Simulation summary

## (3 1 0) monoclinic Mg2Ge5N8 surface [P21/m, no. 11]
DFT-r2SCAN results
surface formation energy: 1.70 J m⁻²

## trigonal W2MoS6 [P3m1, no. 156]
r2SCAN+rVV10 results
total magnetic moment per atom: 0.00 μB/atom

## (2 1 1) tetragonal AgScSe2 surface [I41/amd, no. 141]
DFT-r2SCAN results
remark: perhaps lowered by a distortion
surface formation energy: 0.41 J m⁻²

## Fe2TiO5 [Cmc21]
r2SCAN+U results
mass per unit volume: 4.35 g/cc
formation energy with respect to competing phases: 19 meV per atom
measured: Fe2TiO5 (pseudobrookite, Cmcm): density = 4.36 g/cm³